We ran HSE06 on a substitutional Zn impurity adjacent to the Cu interstitial in diamond cubic Si (lowest formation energy configuration for each q) and found that its change in defect formation energy at -1.5% volumetric strain under hydrostatic deformation, charge state 0 is 78 meV, its change in defect formation energy at +1.5% volumetric strain under hydrostatic deformation, charge state 0 is -78 meV, its formation energy shift for q = 0 under -2% in-plane biaxial strain on (001), energetically preferred orientation is 41 meV, its formation energy shift for q = 0 under +2% in-plane biaxial strain on (001), energetically preferred orientation is -203 meV, its strain-induced shift in formation energy for the lowest-energy defect orientation, uniaxial stress along [110], -1% strain, q = 0 is -32 meV and its strain-induced shift in formation energy for the lowest-energy defect orientation, uniaxial stress along [110], +1% strain, q = 0 is -62 meV.
We ran r²SCAN on an O atom (bonded to 2 In, 1 Ga and 1 Zn; 2.78 Å from the defect) at interstitial H (charge -1; as H on metal; nearest metals In at 1.9 Å, In at 2.1 Å, Ga at 2.2 Å, Zn at 3.0 Å and Zn at 3.1 Å) in amorphous mixed oxide of indium, gallium and zinc in the atomic proportions 5:1:3 (remark: not checked against measurements; a learned potential made the glass; usually not the lowest form at this charge; without the cell's charged background, about 0.2 eV higher per unit of positive charge; with the core hole its sign may differ) and found that its O 1s binding energy shift in the initial-state approximation, relative to the O mean in the pristine film is 0.37 eV and its O 1s binding energy shift without final-state effects, relative to the same atom in the absence of the defect is -0.35 eV.